{"compound": "ZrNi3Ge2", "space_group": "P63/mmc, hexagonal", "system": "(10-10) face, 3.4 Å thick film", "method": "DFT-HSE06", "work function [eV]": 4.50}
{"compound": "Sr3P2", "space_group": "P-3m1", "system": "(10-10) surface, 4.4 Å film", "method": "mBEEF", "work function [eV]": 2.79}
{"compound": "CaIrPtSi2", "space_group": "P4/nmm, tetragonal", "system": "(100) face, 4.1 Å thick film", "method": "DFT-HSE06", "work function [eV]": 4.10}
{"compound": "CuGa2Te4", "space_group": "I-42m, tetragonal", "system": "(101) face, 15.5 Å thick film", "method": "HISS", "work function [eV]": 5.74}
{"compound": "CaRhGa3", "space_group": "I4mm, tetragonal", "system": "(100) face, 12.6 Å thick film", "method": "OFR2", "remark": "doubtful: the cell's symmetry or starting geometry may have kept it from a lower structure", "work function [eV]": 3.65}
{"compound": "MgSc2Au4In", "system": "(11-20) slab, t_film ≈ 12 Å, surface ∥ parent {110}_cubic, outermost In → Al", "method": "optB88-vdW", "work function [eV]": 4.28}
{"compound": "PtPdTe3Se", "system": "sheet", "method": "BEEF-vdW", "remark": "doubtful", "work function [eV]": 5.50}
{"compound": "Y3Pd2Zn", "space_group": "P-3m1, trigonal", "system": "(10-10) face, 8.5 Å thick film", "method": "DFT-PBEsol", "work function [eV]": 3.30}
{"compound": "HfCu2Si2", "space_group": "I4/mmm", "system": "(100) surface, 5.5 Å film", "method": "HLE17", "work function [eV]": 5.08}
{"compound": "HfZrBi", "space_group": "Pnma", "system": "(010) surface, 7.8 Å film", "method": "DFT-r2SCAN", "work function [eV]": 3.54}
{"compound": "Fe2PtAu", "system": "(110) film, about 8 Å thick", "method": "v2-sregTM", "work function [eV]": 4.95}
{"compound": "MnNi5", "space_group": "P-62m, hexagonal", "system": "(10-10) face, 11.1 Å thick film", "method": "DFT-HSE06", "work function [eV]": 3.98}
{"compound": "Hf4IrAs", "space_group": "P4/mcc", "system": "(101) surface, 4.2 Å film", "method": "r²SCAN+rVV10", "work function [eV]": 3.89}
{"compound": "MnAlSi", "space_group": "P4/nmm, tetragonal", "system": "(100) face, 9.5 Å thick film", "method": "MS-B86bl", "work function [eV]": 4.53}
{"compound": "LaNiBN", "space_group": "P4/nmm", "system": "(100) surface, 3.7 Å film", "method": "WC", "work function [eV]": 2.20}
{"compound": "AgCu4Al3", "space_group": "P3m1", "system": "(11-20) surface, 5.5 Å film", "method": "HISS", "work function [eV]": 4.10}
{"compound": "NiCu2Al3", "space_group": "P4/mmm, tetragonal", "system": "(101) face, 11.2 Å thick film", "method": "vdW-DF3-opt1", "work function [eV]": 4.41}
{"compound": "Pd6Sn2Si", "system": "(10-10) slab, thickness t ≈ 12 Å (ordered-cell indices), Pt substitution at the outermost Pd sites", "method": "DFT-HSE06", "remark": "doubtful", "work function [eV]": 4.74}
{"compound": "Sc5ZrIn4", "space_group": "P4/mmm, tetragonal", "system": "(110) face, 9.3 Å thick film", "method": "DFT-PBEsol", "work function [eV]": 3.73}
{"compound": "Cr8Ru5", "system": "(10-11) slab, thickness ≈ 8 Å", "method": "HISS", "work function [eV]": 4.57}
{"compound": "YAg2Al", "space_group": "Fm-3m, cubic", "system": "(110) face, 7.1 Å thick film", "method": "DFT-r2SCAN", "work function [eV]": 3.74}
{"compound": "Ca2MgPd2", "space_group": "Immm, orthorhombic", "system": "(010) face, 11.7 Å thick film", "method": "r²SCAN+rVV10", "work function [eV]": 3.29}
{"compound": "TiCuB", "space_group": "Cmcm", "system": "(001) surface, 7.5 Å film", "method": "DFT-HSE06", "work function [eV]": 4.02}
{"compound": "VRh2Pt", "space_group": "Ama2, orthorhombic", "system": "(100) face, 8.6 Å thick film", "method": "HISS", "work function [eV]": 5.21}